Q: What does TM give for the point defect S(Ag)[0] in orthorhombic RbAgZnS2 [Cmme] (40-atom supercell, elemental reference states) (remark: doubtful: it includes the strain energy of another functional's geometry)?
A: The formation energy E_f is 0.76 eV.

When Ir (Fm-3m) is measured, the work function is 5.67 eV (one particular crystal face).
Task: estimate the optPBE-vdW result for the (0001) surface of Ir [P63/mmc] (6.6 Å film).
Answer: work function Φ 5.87 eV

Q: What does DFT-HSE06 give for the point defect B(C) in hexagonal V4C2PS [P-6m2] (1-in-8 replacement)?
A: The substitution energy is -0.08 eV.

Task: estimate the r2SCAN+D3(BJ) result for tetragonal ordered MgZr0.5Ti0.5(110) [P4mm] (10.5-Å-thick slab).
Answer: calculated electronic band gap 0.00 eV

Q: What does DFT-PBEsol give for hexagonal Cu2Sn3 [P63/mmc]?
A: The E_form is -0.02 eV/atom.

Task: estimate the DFT-r2SCAN result for tetragonal MnAu3 [I4/mmm].
Answer: atomic volume 16.9 A^3/atom

Q: What does DFT-PBEsol give for a neutral O interstitial in LaAg2O4 [I41/a] (28-atom cell)?
A: The density of states within about 0.4 eV of the Fermi energy is 0.410 states/eV per atom.

Task: estimate the DFT-r2SCAN result for monoclinic In2Pd4SnSbBi2 [Cm].
Answer: density of states within about 0.4 eV of the Fermi energy 0.372 states/eV per atom, Hill-averaged shear modulus GH 25.62 GPa, VRH Young's modulus 70.10 GPa, enthalpy of mixing ΔH_mix from the C2/m end members InPd2SnBi and InPd2SbBi 0.518 meV atom⁻¹, VRH Poisson's ratio 0.368 and longitudinal sound velocity vl (polycrystalline) 3.569 km s⁻¹

Task: estimate the DFT-PBEsol result for MgCu2GeTe4 [I-42m].
Answer: calculated maximum gap around the Fermi energy 0.248 eV and calculated gap between the highest occupied and lowest unoccupied levels 0.090 eV

Task: estimate the r2SCAN-L result for a nanosheet of monoclinic TaMo3Se8 [Pm] (1-layer) (remark: doubtful: it includes the strain energy of another functional's geometry).
Answer: E_form -0.73 eV/atom

Task: estimate the DFT (LDA) result for a nanosheet of monoclinic SbVS4 [P2/m] (3 layers thick).
Answer: work function Φ 5.94 eV

Task: estimate the DFT-PBEsol result for rhombohedral TiCuAl2 [R-3m].
Answer: wavenumber of the lowest-lying optical phonon at the Brillouin zone centre (negative if imaginary) 55.85 cm^-1

Task: estimate the HSE12 result for a thin film exposing the (010) face of SrSn2Se3 (approximately 11 Å thick, indexed in the ordered unit cell, with S on the outermost Se sites).
Answer: IP 4.63 eV

Q: What does mBEEF give for the point defect V(Rh)[0] (site 3 of 3) in cubic Sr8Rh5 [Pm-3m] (26-atom host supercell, Sr-rich regime) (remark: doubtful: it includes the strain energy of another functional's geometry)?
A: The formation energy E_f is 0.12 eV.

Q: What does BEEF-vdW give for a thin film exposing the (100) face of Y2RhNiAl (approximately 8 Å thick, indexed in the ordered unit cell, with Zn on the outermost Al sites)?
A: The work function Φ is 3.60 eV.

Task: estimate the DFT-HSE06 result for tetragonal MnGe4Se5 [I4].
Answer: maximum local spin moment 4.470 μ_B

Q: What does DFT-HSE06 give for the point defect V(Hf)[0] (16-fold site) in monoclinic Hf4SiC2 [P21/m] (28-atom supercell)?
A: The density of states within about 0.4 eV of the Fermi energy is 0.351 states/eV per atom.

Q: What does DFT-r2SCAN give for monoclinic MoOCl3 [C2] (remark: doubtful: the result may have an error that comes from the set-up or the analysis)?
A: The maximum local spin moment is 0.466 μ_B.

Q: What does DFT-HSE06 give for rhombohedral Co3PdNi(11-20) [R3m] (7.6-Å-thick slab) (remark: doubtful: it includes the strain energy of another functional's geometry)?
A: The surface energy per unit area is 1.37 J m-2.

Task: estimate the PBEsol+DMFT result for YRu2Ge2 [I4/mmm].
Answer: long-time d-shell moment in the paramagnet (maximum over sites) 0.064 μ_B, largest unscreened (instantaneous) d-shell local moment 1.453 μ_B and effective mass enhancement 1.094

Task: estimate the DFT-r2SCAN result for the point defect Zn(Al) (site 2 of 11) in orthorhombic Ti5Al11 [Pmm2] (doped with 4.55% zinc).
Answer: density of states within about 0.4 eV of the Fermi energy 0.659 states/eV per atom

Task: estimate the DFT-PBEsol result for tetragonal K2MgCl2I2 [I4/mmm].
Answer: calculated maximum gap around the Fermi energy 3.625 eV and calculated gap between the highest occupied and lowest unoccupied levels 3.625 eV

Q: What does DFT-PBEsol give for tetragonal PdAu4Ag3(100) [I4/mmm] (8.1-Å-thick slab)?
A: The work function Φ is 4.89 eV.

Task: estimate the DFT-r2SCAN result for hexagonal Ca2PdAl3(10-10) [P63/mmc] (14.5-Å-thick slab).
Answer: surface energy per unit area 0.87 J m-2